Calculated properties

formula & system & functional & remark & quadrupole coupling C_Q of ¹¹⁵In [MHz] & field-gradient asymmetry η \\
\hline
melt-quenched amorphous InGaZnO$_4$ (quench rate 270 K/ps) & In atom (bonded to 6 O; 3.61 Å from the defect) at an O vacancy (charge 0; the missing O was bonded to 2 In, 1 Ga and 1 Zn; nearest metals Ga at 1.6 Å, In at 1.9 Å, Zn at 2.0 Å, In at 2.3 Å and In at 3.6 Å) & r2SCAN & such values missed their lab check, which had only other elements; a learned potential made the glass & 109 & 0.79 \\